DFT-LDA run on Si2Se, neutral Se antisite on the Si site (next to 2 Se and 2 Si) in a sheet, supercell of 24 atoms, under selenium-rich conditions (remark: doubtful: it includes the strain energy of another functional's geometry) finished: formation enthalpy = 1.53 eV
HSE run on monoclinic Pt2S2SeTe in P2/m, neutral S antisite on the Te site, relative to the pure elements, supercell of 24 atoms (remark: doubtful: it includes the strain energy of another functional's geometry) finished: formation enthalpy = -0.13 eV
r2SCAN+SOC run on hexagonal Zr5AlSb3 in P63/mcm, neutral vacant Al site, relative to the pure elements, supercell of 36 atoms (remark: doubtful: it includes the strain energy of another functional's geometry) finished: formation enthalpy = 1.27 eV
MACE-MPA-0 (machine-learned potential) run on BaNi2Ga2 in Cmcm, neutral B interstitial, 30-atom cell, from the pure elements (remark: doubtful: it relaxed to a cell whose proportions differ from the given one's by over 8%) finished: formation enthalpy = 0.34 eV
PET-OMat-S (machine-learned potential) run on monoclinic SrRuCuO5 in C2/c, neutral vacant Sr site, relative to the pure elements, supercell of 32 atoms finished: formation enthalpy = 7.10 eV
GGA-PBEsol run on Ta6NbN7 in Amm2, neutral N vacancy (site 4 of 4), 28-atom cell, from the pure elements finished: formation enthalpy = 4.98 eV
rVV10 run on trigonal In4Ga2Se5S in P3m1, neutral S antisite on the Se site (site 2 of 5), relative to the pure elements, supercell of 36 atoms finished: formation enthalpy = -0.32 eV
HSE run on trigonal SnSi3C2Ge2 in P3m1, neutral vacant C site (site 1 of 4), relative to the pure elements, supercell of 48 atoms (remark: doubtful: it includes the strain energy of another functional's geometry) finished: formation enthalpy = 0.70 eV